Calculations on tetragonal SnSrTi2O6 in P4/mmm with SevenNet-0+D3(BJ) (machine-learned potential) yield a volume of 12.1 Å³/atom. With MACE-MPA-0 (machine-learned potential), we obtain for tetragonal RbScTi2O6 in I-42m a volume of 11.6 Å³/atom. With GFN1-xTB (tight binding), we obtain for trigonal Mo3SnS5Se3 in P3m1 (under uniaxial strain of -1% in the [11-20] direction) (remark: doubtful: it relaxed to a cell whose proportions differ from the given one's by over 8%) a volume of 18.1 Å³/atom. Calculations on CoAgAl2 in P4/mmm with PET-OMat-S (machine-learned potential) yield a volume of 14.1 Å³/atom.